Task: estimate the PET-OMAD-S (machine-learned potential) result for C2S3SeY8 in C2/m, no. 12.
Answer: energy of formation -1.4 eV per atom

Q: What does optB88-vdW give for Al2Ti in P63/mmc, no. 194?
A: The density of states within about 0.4 eV of the Fermi level is 0.507 states/eV per atom.

Task: estimate the DFT (LDA) result for Rh2Sc3 in P-3m1, no. 164.
Answer: density of states within about 0.2 eV of the Fermi level 0.745 states/eV per atom

Q: What does r2SCAN+D3(BJ) give for Ga5Ta6 in P63/mmc, no. 194?
A: The density of states within about 0.4 eV of the Fermi level is 0.385 states/eV per atom.

Task: estimate the DFT (r2SCAN) result for Be substituting for Fe (site 1 of 4) in Fe13Ge3 in Pm-3m (1 in 26) (remark: doubtful: two programs disagree under PBEsol).
Answer: net spin moment of the cell 62.88 μB

Task: estimate the DFT (r2SCAN) result for MgY2 in Cmcm.
Answer: density of states within about 0.2 eV of the Fermi level 1.064 states/eV per atom

Task: estimate the MS-B86bl result for langasite-type Al3NbO14Si2Sr3 (remark: doubtful).
Answer: mean electron mass 2.57 electron masses

Q: What does DFT (r2SCAN) give for O substituting for S (site 2 of 3) in LaS2 in Pnma (1 in 32)?
A: The substitution energy is -0.7 eV.

Task: estimate the hybrid DFT (HSE06) result for a neutral sulfur vacancy defect (next to 5 Ca and 1 Sr) in Ca4S5Sr in C2/m, no. 12 (30-atom cell).
Answer: calculated widest gap near the Fermi level 2.500 eV and calculated gap between filled and empty levels 0.826 eV

Q: What does DFT-PBEsol give for Sc6Pb2S in P-3m1?
A: The energy of formation is -0.7 eV per atom.

Q: What does DFT (r2SCAN) give for a film with its surfaces parallel to the (0001) planes of Co4Fe (about 8 Å thick ({111} on the underlying cubic axes), with Ni for the outermost Co)?
A: The work function is 4.3 eV.

Task: estimate the DFT (LDA) result for a tellurium-for-bromine substitution (4-fold site) in cesium tribromide in Pnma, no. 62 (1 in 24).
Answer: net spin moment of the cell 1 μB and largest spin moment on one atom 0.498 μB

Q: What does r2SCANh give for a tantalum-for-vanadium substitution in H2O3V in C2/c, no. 15 (12.5% Ta)?
A: The calculated gap between filled and empty levels is 0.000 eV, the net spin moment of the cell is 8 μB and the largest spin moment on one atom is 1.081 μB.

Q: What does DFT-PBEsol give for a (100)-oriented surface of CoNiSi2 in P21, no. 4 (4.4 Å film)?
A: The work function is 4.8 eV.

Q: What does DFT-PBEsol give for a (110)-oriented surface of InNbZr2 in P4/mmm, no. 123 (5.0 Å film)?
A: The density of states within about 0.2 eV of the Fermi level is 1.224 states/eV per atom.

Q: What does DFT (r2SCAN) give for CoPdSi in P4/nmm, no. 129?
A: The lattice constant a is 3.546 Å and the lattice constant c is 5.979 Å.

Q: What does hybrid DFT (HSE06) give for an iron-for-nickel substitution (16-fold site) in Ni5Ta in F-43m, no. 216 (1 in 20) (remark: doubtful: it includes the strain energy of another functional's geometry)?
A: The substitution energy is -1.1 eV.

Task: estimate the HLE17 result for PdAg3 in P63/mmc.
Answer: density of states within about 0.4 eV of the Fermi level 0.235 states/eV per atom

Q: What does DFT (LDA) give for the (110) surface of NbRhAu in I4mm (11.9 Å film)?
A: The work function is 4.9 eV.

Q: What does DFT (LDA) give for a sheet of WMoS3Se in Pmc21 (2 layers) (remark: doubtful)?
A: The ionization potential is 5.9 eV.

Task: estimate the PET-OMat-S (machine-learned potential) result for S2SbSc4Te2 in C2/m, no. 12.
Answer: volume 24 Å³ per atom

Q: What does DFT (r2SCAN) give for Au substituting for Zn in Cd3ZnO4 in Pmn21 (1 in 4)?
A: The net spin moment of the cell is 0.959 μB and the largest spin moment on one atom is 0.306 μB.

Q: What does r2SCAN+SOC give for AsFrH in C2/m, no. 12 (remark: doubtful: it includes the strain energy of another functional's geometry)?
A: The energy of formation is -0.4 eV per atom.

Q: What does DFT (r2SCAN) give for a copper-for-cobalt substitution in CoIr7 in Fm-3m, no. 225 (1 in 4)?
A: The substitution energy is 0.3 eV.